At the HSE level, Mg4AgIn5(110) surface (P4/mmm, No. 123) (film 6.8 angstroms in thickness) (remark: doubtful) shows a density of states within about 0.2 eV of the Fermi level of 0.392 states/eV per atom.

At the DFT-LDA level, V2MoFe (Fm-3m, No. 225) shows a density of states within about 0.2 eV of the Fermi level of 0.642 states/eV per atom.

At the GGA-PBEsol level, Ti2W2C3 (C2/m, No. 12) shows a density of states within about 0.2 eV of the Fermi level of 0.338 states/eV per atom.

At the HISS level, VNi2Zn (P4/mmm, No. 123) shows a density of states within about 0.2 eV of the Fermi level of 0.341 states/eV per atom and a mean Fermi velocity of 5.572 10⁵ m/s.

According to HISS, Ti4CoAl3(010) surface (Cm, No. 8) (film 7.5 angstroms in thickness) has a density of states within about 0.2 eV of the Fermi level of 0.563 states/eV per atom.

According to r²SCAN, LaZn2GaAl (Imm2, No. 44) has a density of states within about 0.2 eV of the Fermi level of 0.273 states/eV per atom.

According to HSE, a (10-10) film of CrGe (thickness: approx. 12 Å) has a density of states within about 0.2 eV of the Fermi level of 0.402 states/eV per atom.

At the r²SCAN level, the (101) surface of PuTe2 (P4/nmm) (7.8 Å film) shows a density of states within about 0.2 eV of the Fermi level of 1.330 states/eV per atom, a spin polarisation near the Fermi level of 99.47 % and a largest spin moment on one atom of 5.255 μB.

According to GGA-PBEsol, Nb3W(0001) surface (R-3m, No. 166) (film 4.6 angstroms in thickness) has a density of states within about 0.2 eV of the Fermi level of 1.069 states/eV per atom.

At the GGA-PBEsol level, Sr2CoTcO6 (I4/m, No. 87) (remark: not the ground state) shows a density of states within about 0.2 eV of the Fermi level of 0.529 states/eV per atom, a spin polarisation near the Fermi level of -82.03 %, an elastic constant C11 of 243.5 GPa, an elastic constant C12 of 85.23 GPa, an elastic constant C13 of 145.3 GPa and an elastic constant C33 of 206.3 GPa.

According to HSE03, the (110) surface of La4Ag3Cu (P4/mmm) (5.2 Å film) has a density of states within about 0.2 eV of the Fermi level of 1.243 states/eV per atom.

At the r2SCAN+rVV10 level, BaNiGe(001) surface (Cmce, No. 64) (film 7.7 angstroms in thickness) shows a density of states within about 0.2 eV of the Fermi level of 0.733 states/eV per atom.

At the GGA-PBEsol level, the (11-20) surface of CoPdSi4 (R-3m) (7.7 Å film) shows a density of states within about 0.2 eV of the Fermi level of 0.412 states/eV per atom.

According to HSE, FeCo4(0001) surface (P-3m1, No. 164) (film 20.2 angstroms in thickness) has a density of states within about 0.2 eV of the Fermi level of 0.269 states/eV per atom, a spin polarisation near the Fermi level of -23.21 % and a largest spin moment on one atom of 3.065 μB.

At the r²SCAN level, the (10-10) surface of Y3AuAl3Si2 (P-62m) (12.0 Å film) shows a density of states within about 0.2 eV of the Fermi level of 0.408 states/eV per atom.

According to GGA-PBEsol, LaMn2SiN(100) surface (Cmcm, No. 63) (film 5.7 angstroms in thickness) (remark: not the ground state) has a density of states within about 0.2 eV of the Fermi level of 0.843 states/eV per atom, a spin polarisation near the Fermi level of -3.48 % and a largest spin moment on one atom of 2.091 μB.